{"formula": "Pb₃SnTe₄", "sg": "P4/mmm", "xc": "r²SCAN", "average volume per atom [A^3/atom]": 34.3}
{"formula": "strontium mononitride", "sg": "C2/m", "xc": "PET-OMAD-S (machine-learned potential)", "average volume per atom [A^3/atom]": 20.7}
{"formula": "SrLaFe₂O₆", "sg": "Fm-3m", "xc": "r²SCAN", "average volume per atom [A^3/atom]": 11.5}
{"formula": "TiVGe", "sg": "P4/nmm", "xc": "PET-MAD-S 1.6 (machine-learned potential)", "average volume per atom [A^3/atom]": 15.1}
{"formula": "FeIr₄", "sg": "R-3m", "xc": "OFR2", "average volume per atom [A^3/atom]": 13.7}
{"formula": "Ba₄AsI₅", "sg": "C2/m", "xc": "rev-vdW-DF2", "average volume per atom [A^3/atom]": 48.7}
{"formula": "BiSbSeTe₂", "sg": "P2/m", "xc": "rVV10", "average volume per atom [A^3/atom]": 33.2}
{"formula": "SrMgScPt₂", "sg": "F222", "xc": "r²SCAN", "average volume per atom [A^3/atom]": 22.4}
{"formula": "PdCoO₂ delafossite", "xc": "r²SCAN", "average volume per atom [A^3/atom]": 10.2}
{"formula": "CsRbKIrBr₆", "sg": "F-43m", "xc": "LAK", "average volume per atom [A^3/atom]": 34.9}
{"formula": "CaHfSe3", "sg": "P-1", "xc": "r²SCAN", "average volume per atom [A^3/atom]": 27.3}
{"formula": "Cu₂TeBr₆", "sg": "R-3", "xc": "DFT-LDA", "average volume per atom [A^3/atom]": 26.4}
{"formula": "Ba₂Zn₂SnAs", "sg": "P-6m2", "xc": "r²SCAN", "average volume per atom [A^3/atom]": 29.4}
{"formula": "CdZn₂HgSeTe₃", "sg": "Cm", "case": "under biaxial strain of +2% in the (001) plane", "xc": "GGA-PBEsol", "average volume per atom [A^3/atom]": 29.9}
{"formula": "Cu₂HgSiSe₄", "sg": "I-42m", "xc": "DFT-LDA", "average volume per atom [A^3/atom]": 21.4}
{"formula": "zinc-blende BeS", "sg": "F-43m", "case": "-2% biaxial strain in the (111) plane", "xc": "GAM", "average volume per atom [A^3/atom]": 14.4}
{"formula": "Ba4Hf3PbO12", "sg": "P4/mmm", "xc": "MACE-MPA-0 (machine-learned potential)", "average volume per atom [A^3/atom]": 15.3}
{"formula": "MnFeGa2", "sg": "Fm-3m", "xc": "r²SCAN", "average volume per atom [A^3/atom]": 13.5}
{"formula": "BeZnSeTe", "sg": "Pmm2", "xc": "rMS-RPBEl", "average volume per atom [A^3/atom]": 23.1}
{"formula": "GeSi7", "sg": "P3m1", "case": "-0.5% biaxial strain in the (10-10) plane", "xc": "DFT-LDA", "average volume per atom [A^3/atom]": 19.9}
{"formula": "TiAuZnSn", "sg": "Pmmm", "xc": "PET-OMAD-S (machine-learned potential)", "average volume per atom [A^3/atom]": 17.0}
{"formula": "ordered GaSe₀.₅S₀.₅", "sg": "R3m", "case": "+0.5% axial strain in the [1-100] direction", "xc": "r²SCAN+D3(BJ)", "average volume per atom [A^3/atom]": 23.1}
{"formula": "Nb₄N₃", "sg": "R-3m", "xc": "GGA-PBEsol", "average volume per atom [A^3/atom]": 11.8}
{"formula": "Cs₂Rb₂AuBr₃", "sg": "Cmmm", "xc": "GGA-PBEsol", "average volume per atom [A^3/atom]": 43.4}